PBE0-D3(BJ) run on gaseous SiH3(OPh) finished: Si-H distance (centre to ligand) = 1.485 Å, Si-O distance (centre to ligand) = 1.654 Å, intrinsic atomic orbital charge on the central Si = 0.89 e, Bader charge on the central Si = 2.86 e
ωB97X-D3(BJ) run on intermediate minimum on the potential energy surface for the gas-phase oxidative addition RhCl(PF₃)₂ + SiH₄ → RhH(SiH₃)Cl(PF₃)₂, singlet state, after bond formation but before bond cleavage finished: Si-H distance (bond that the reaction breaks) = 1.80 Å, Si-H Mayer bond order (bond that the reaction breaks) = 0.37, Rh-Si distance (bond that the reaction forms) = 2.36 Å, Rh-Si Mayer bond order (bond that the reaction forms) = 0.76, Rh-H distance (bond that the reaction forms) = 1.63 Å, Rh-H Mayer bond order (bond that the reaction forms) = 0.57